First-principles data

Compound & Space group & Functional & Remark & Result \\
\hline
ReMo & P3m1, trigonal & PET-OMAD-S (machine-learned potential) & without LO-TO splitting & highest zone-center phonon frequency 233 cm-1 \\
VBiLi2O6 & P4/m, tetragonal & r²SCAN & doubtful & density of states within about 0.2 eV of the Fermi level 0.064 states/eV per atom \\